Calculated properties

When Si–Ge oxidation by ClO⁻(aq) in SiGe modeled as the Si(GeH3)3-GeH3 cluster (3 extra explicit waters, c(etchant) = 1 mol/L, oxidation in one step) is calculated with LC-ωPBE-D3(BJ)/SMD//B3LYP-D4 (remark: this method missed its lab check), the ΔG of the reactant complex vs. separated reactants (25 °C) is 26.8 kJ/mol, the Gibbs energy of the transition state relative to the separated reactants (Si-O forms, Ge-O forms, Si-Ge breaks and O-Cl breaks, 25 °C) is 102.1 kJ/mol and the Gibbs free energy of the product complex relative to the separated reactants at 25 °C is -347.2 kJ/mol.
We ran PBE0-D3(BJ)/SMD//B3LYP-D4 on HCl-assisted H2O2 oxidation of the Si–H bond in Si(SiH3)(OH)2-H in water (Si cluster model) (multi-step oxidation pathway, 3 extra explicit waters, 1 mol L⁻¹ pre-associated etchant) (remark: this method missed its lab check) and found that its ΔG of the reactant complex vs. separated reactants (25 °C) is 4.2 kJ/mol, its Gibbs free energy of the first transition state (Si-O bond formation and 2 H transfers) relative to the separated reactants at 25 °C is 59.6 kJ/mol, its Gibbs free energy of the intermediate (adduct) relative to the separated reactants at 25 °C is 43.6 kJ/mol, its relative free energy of the second TS (reference: separated reactants), H–O bond forming as the Si–H and O–O bonds break, with 2 H transfers, 25 °C is 93.3 kJ/mol and its Gibbs free energy of the product complex relative to the separated reactants at 25 °C is -448.6 kJ/mol.
We ran ωB97M-V/SMD//B3LYP-D4 on the WO2(OH)-OWO2OH + 2 HF reaction (aqueous, W-O cleavage, WO3 cluster model) (3 more waters included explicitly, 1 mol dm⁻³ etchant with its components already associated, metal first takes up the new ligand) (remark: this method missed its lab check; includes the metal's uptake of water; the metal may hold too few waters; forms with a further bridge, which can be much lower, were left out) and found that its ΔG of the reactant complex vs. separated reactants (25 °C) is -14.0 kJ/mol, its relative Gibbs energy of TS1 (W-F bond forming and H transfer, 25 °C, separated reactants taken as zero) is -8.3 kJ/mol, its Gibbs free energy of the first intermediate (bond intact, new non-water ligand on the metal) relative to the separated reactants at 25 °C is -62.9 kJ/mol, its ΔG‡(TS2, H transfer) measured from the separated reactants at 25 °C is -25.7 kJ/mol, its second-intermediate free energy referenced to the free reactants (bond not yet broken, entering group other than water bonded to the metal, 25 °C) is -37.8 kJ/mol and its ΔG‡ for W-O bond cleavage via TS3 measured from the separated reactants at 25 °C is -7.6 kJ/mol.
We ran DLPNO-CCSD(T)/CBS//B3LYP-D4 plus ωB97M-V/SMD solvation on Si-O bond breaking by F⁻ in the water-solvated Si(CH3)F2-OSiH3 cluster model of a low-dielectric-constant organosilicate (plus 3 explicit H2O, etchant conc. 1 M, proceeding associatively) (remark: this method missed its lab check) and found that its ΔG of the reactant complex vs. separated reactants (25 °C) is 30.6 kJ/mol, its activation free energy from the separated reactants to the first transition state (Si–F bond formation) at 25 °C is 33.9 kJ/mol, its Gibbs free energy of the intermediate (adduct) relative to the separated reactants at 25 °C is 16.2 kJ/mol and its Gibbs free energy of the product complex relative to the separated reactants at 25 °C is 28.9 kJ/mol.
We ran r2SCAN-D4/SMD//B3LYP-D4 on acidic hydrolytic cleavage of the Ge-O bond joining GeF3 and OSi(OH)3 by H3O⁺ in aqueous solution, as a cluster model of germanium silicate (plus 3 explicit H2O, etchant conc. 1 M, proceeding associatively) (remark: this method missed its lab check) and found that its ΔG of the reactant complex vs. separated reactants (25 °C) is 28.0 kJ/mol, its relative Gibbs energy of TS1 (Ge-O bond forming and H transfer, 25 °C, separated reactants taken as zero) is 25.0 kJ/mol, its G_rel of the 1st intermediate (adduct, T = 25 °C, referenced to separated reactants) is 0.2 kJ/mol, its ΔG(separated reactants → transition state 2) for forming the Ge–O bond at 25 °C is 12.6 kJ/mol, its Gibbs energy ΔG of the 2nd intermediate (addition complex) relative to the infinitely separated reactants at 25 °C is -15.0 kJ/mol and its ΔG(separated reactants → adduct IM3) at 25 °C is -17.1 kJ/mol.
When the aqueous reaction of water with the SiCN model cluster Si(NH2)3-N(CH3)SiH3 that breaks the Si–N bond (microsolvated by 3 additional waters, in pure water, associative channel) is calculated with ωB97M-V/SMD//B3LYP-D4 (remark: this method missed its lab check), the ΔG of the reactant complex vs. separated reactants (25 °C) is 8.9 kJ/mol, the ΔG‡(TS2, H transfer) measured from the separated reactants at 25 °C is 23.1 kJ/mol, the Gibbs energy ΔG of the 2nd intermediate (addition complex) relative to the infinitely separated reactants at 25 °C is 1.3 kJ/mol and the free-energy change at 25 °C on going from the isolated reactants to the third transition state (formation of the Si-O bond) is 57.3 kJ/mol.
When the Ge-H bond cleavage of cluster GeH(SiH3)2-H (SiGe model) by OH⁻(aq) with N(CH3)4⁺(aq) (direct reaction with 1 M pre-associated etchant without forming an adduct, 3 extra explicit solvent waters) is calculated with PBE0-D3(BJ)/SMD//B3LYP-D4 (remark: this method missed its lab check), the ΔG of the reactant complex vs. separated reactants (25 °C) is 24.9 kJ/mol, the G(intermediate) − G(separated reactants) at 25 °C (bond broken, new group on the center) is 108.3 kJ/mol, the ΔG‡(TS2, H transfer) measured from the separated reactants at 25 °C is 108.4 kJ/mol and the Gibbs free energy of the product complex relative to the separated reactants at 25 °C is 22.6 kJ/mol.
When the cleavage of the Si–O bond by HF in water for the Si(OH)2F-OSi(OH)3 cluster model of SiO2 (plus 4 explicit H2O, etchant conc. 1 M, proceeding associatively) is calculated with ωB97M-V/C-PCM//B3LYP-D4 (remark: this method missed its lab check), the ΔG of the reactant complex vs. separated reactants (25 °C) is 11.8 kJ/mol, the activation free energy from the separated reactants to the first transition state (Si–F bond formation) at 25 °C is 50.3 kJ/mol, the G_rel of the 1st intermediate (adduct, T = 25 °C, referenced to separated reactants) is 30.5 kJ/mol, the ΔG‡(TS2, H transfer) measured from the separated reactants at 25 °C is 41.3 kJ/mol, the Gibbs energy ΔG of the 2nd intermediate (addition complex) relative to the infinitely separated reactants at 25 °C is 32.9 kJ/mol and the ΔG‡ for Si-O bond cleavage via TS3 measured from the separated reactants at 25 °C is 36.0 kJ/mol.
When the Si(SiH3)(OH)2-SiH3 + HO2⁻ reaction in water (Si–Si bond oxidation, silicon cluster model) (multistep oxidation in 1 M etchant with 2 extra explicit solvent waters) is calculated with DLPNO-CCSD(T)/CBS//B3LYP-D4 plus ωB97M-V/SMD solvation (remark: this method missed its lab check), the ΔG of the reactant complex vs. separated reactants (25 °C) is -3.7 kJ/mol, the activation free energy from the separated reactants to the first transition state (Si–O bond formation) at 25 °C is 18.1 kJ/mol, the Gibbs free energy of the intermediate (adduct) relative to the separated reactants at 25 °C is 1.6 kJ/mol, the Gibbs energy at 25 °C of the second activated complex (formation of Si–O, scission of Si–Si and O–O, transfer of hydrogen) taking the separated reactants as zero is 8.0 kJ/mol and the Gibbs free energy of the product complex relative to the separated reactants at 25 °C is -562.6 kJ/mol.
We ran PBE0-D3(BJ)/SMD//B3LYP-D4 on HF-induced scission of the Ge–O linkage of GeH3-OH in the aqueous phase (plus 3 explicit H2O, etchant conc. 1 M, proceeding associatively) (remark: this method missed its lab check) and found that its ΔG of the reactant complex vs. separated reactants (25 °C) is 11.9 kJ/mol.
We ran ωB97M-V/SMD//B3LYP-D4 on the oxidation of the Ga–N bond in the GaN cluster model GaCl2(H2O)-NH2 by Br2 in aqueous solution (multistep oxidation in 1 M etchant with 3 extra explicit solvent waters) (remark: this method missed its lab check; includes the metal's uptake of water; the metal may hold too few waters) and found that its ΔG of the reactant complex vs. separated reactants (25 °C) is 28.7 kJ/mol, its G(INT1) − G(separated reactants), intact bond, metal with no new group other than water, 25 °C is 47.5 kJ/mol, its ΔG of INT2 relative to the separated reactants (bond intact, oxidant cleaved, no new non-water ligand on the metal, 25 °C) is 24.3 kJ/mol, its free-energy change at 25 °C on going from the isolated reactants to the third transition state (formation of the Ga-Br bond) is 45.4 kJ/mol, its Gibbs energy of the third intermediate relative to the separated reactants (with the bond whole and a new group other than water on the metal after the oxidant has split, 25 °C) is 26.4 kJ/mol and its Gibbs free energy of the product complex relative to the separated reactants at 25 °C is 22.7 kJ/mol.
We ran ωB97M-V/C-PCM//B3LYP-D4 on the attack of HF(aq) that breaks the Si–N bond of Si(NH2)3-NH2 (a cluster representing silicon nitride) (no extra explicit H2O, [etchant] = 1 M, associative mechanism) (remark: this method missed its lab check) and found that its ΔG of the reactant complex vs. separated reactants (25 °C) is -17.1 kJ/mol, its relative Gibbs energy of TS1 (Si-F bond forming and H transfer, 25 °C, separated reactants taken as zero) is 17.9 kJ/mol, its Gibbs free energy of the intermediate (adduct) relative to the separated reactants at 25 °C is -61.9 kJ/mol, its Gibbs free energy of TS2 (Si–N bond cleavage) relative to the separated reactants at 25 °C is -53.0 kJ/mol and its Gibbs free energy of the product complex relative to the separated reactants at 25 °C is -77.0 kJ/mol.
We ran ωB97M-V/SMD//B3LYP-D4 on F⁻ attack on a MoO2(OH)-OMoO2OH cluster representing MoO3 with Mo–O bond rupture in aqueous medium (no additional explicit waters, 1 M etchant, path with the incoming group binding the metal first) (remark: this method missed its lab check; includes the metal's uptake of water; the metal may hold too few waters; with so few waters the separated reactants lie too high, so the etchant seems too reactive; forms with a further bridge, which can be much lower, were left out) and found that its ΔG of the reactant complex vs. separated reactants (25 °C) is -86.4 kJ/mol, its relative Gibbs energy of TS1 (Mo-F bond forming and H transfer, 25 °C, separated reactants taken as zero) is -72.9 kJ/mol, its Gibbs free energy of the intermediate (bond intact, new non-water ligand on the metal) relative to the separated reactants at 25 °C is -101.7 kJ/mol and its Gibbs free energy of the product complex relative to the separated reactants at 25 °C is -91.3 kJ/mol.
We ran PBE0-D3(BJ)/SMD//B3LYP-D4 on the aqueous cleavage of the Si-O bond of SiF3-OSiH3 (a cluster model of SiO2) by H3PO4 (no further explicit waters, etchant at 1 mol/L, associative path) (remark: this method missed its lab check) and found that its ΔG of the reactant complex vs. separated reactants (25 °C) is 24.6 kJ/mol, its activation free energy from the separated reactants to the first transition state (Si–O bond formation) at 25 °C is 30.8 kJ/mol, its G_rel of the 1st intermediate (adduct, T = 25 °C, referenced to separated reactants) is 23.0 kJ/mol, its Gibbs energy ΔG of the 2nd intermediate (addition complex) relative to the infinitely separated reactants at 25 °C is 44.7 kJ/mol, its ΔG‡ for Si-O bond cleavage via TS3 measured from the separated reactants at 25 °C is 57.3 kJ/mol and its Gibbs free energy of the product complex relative to the separated reactants at 25 °C is 38.3 kJ/mol.
When the cleavage of the In–As bond by HF in water for the In(OH)2(H2O)-AsH2 cluster model of InAs (no additional explicit waters, 1 M etchant, path with the incoming group binding the metal first) is calculated with DLPNO-CCSD(T)/CBS//B3LYP-D4 plus ωB97M-V/SMD solvation (remark: this method missed its lab check; includes the metal's uptake of water; the metal may hold too few waters), the ΔG of the reactant complex vs. separated reactants (25 °C) is -17.2 kJ/mol, the Gibbs free energy of TS1 relative to the separated reactants (2 H transfers) at 25 °C is 79.9 kJ/mol, the G(INT1) − G(separated reactants), intact bond, metal with no new group other than water, 25 °C is 35.1 kJ/mol, the G(TS2) − G(separated reactants) for the In–F bond-forming and H-transfer step at 25 °C is 63.6 kJ/mol, the second-intermediate free energy referenced to the free reactants (bond not yet broken, entering group other than water bonded to the metal, 25 °C) is 17.2 kJ/mol and the Gibbs free energy of the product complex relative to the separated reactants at 25 °C is 25.9 kJ/mol.
We ran ωB97M-V/SMD//B3LYP-D4 on the aqueous cleavage of the Zr-O bond of Zr(OH)3-OZr(OH)3 (a cluster model of ZrO2) by HF (2 further explicit waters, etchant at 1 mol/L, a path on which the metal first binds the new group) (remark: this method missed its lab check; includes the metal's uptake of water; the metal may hold too few waters; forms with a further bridge, which can be much lower, were left out) and found that its ΔG of the reactant complex vs. separated reactants (25 °C) is -43.2 kJ/mol, its activation free energy from the separated reactants to the first transition state (Zr–F bond formation) at 25 °C is -29.1 kJ/mol, its Gibbs free energy of the first intermediate (bond intact, new non-water ligand on the metal) relative to the separated reactants at 25 °C is -101.3 kJ/mol, its ΔG‡(TS2, H transfer) measured from the separated reactants at 25 °C is -45.3 kJ/mol, its second-intermediate free energy referenced to the free reactants (bond not yet broken, entering group other than water bonded to the metal, 25 °C) is -105.7 kJ/mol and its ΔG‡ for Zr-O bond cleavage via TS3 measured from the separated reactants at 25 °C is -54.0 kJ/mol.